HSE06 run on Ca-La-Pd-Ga compound CaLaPd4Ga2, (11-20) thin film, approximately 9 Å thick, with Mg on the outermost Ca sites finished: work function Φ = 3.8 eV